compound, symmetry, theory, remark, theoretical band gap [eV], measured
Be2GaPN4, Pc, an optimally tuned hybrid with spin-orbit coupling, -, 7.24, -
NaCo₂ThN₂, No. 115, r²SCAN, -, 0.00, -
CsIn4As3Se2, P-4m2, DD-r2SCANH with spin-orbit coupling, -, 1.10, -
NiPt₂P₆, No. 61, HSE, -, 0.39, -
berndtite (SnS₂), No. 164, r2SCAN+rVV10, -, 1.73, "band gap 2.22 eV (CdI2 type, single crystal, 300 K, indirect, allowed transitions, optical absorption)"
GdAl₂₃GeSi₅O₄₈, No. 6, HSE, -, 6.19, -
Sn₃(SO₄)₂(SeO₄)₄, No. 2, G0W0 with spin-orbit coupling, -, 5.50, -
Hf2Ti7VN10, Pm, r²SCAN, -, 0.00, -
RbHf2Zr3N6, P-3m1, r²SCAN, -, 0.00, -
ordered Nd₂Te₀.₅Se₂.₅, No. 11, r2SCAN+rVV10, 4f levels left out, 0.47, -
MgSe, No. 194, HSE, -, 3.07, "MgSe (zinc blende, F-43m): band gap 4.05 eV (300 K)"
Sr₄Ru₂O₉, No. 150, HSE, -, 2.74, -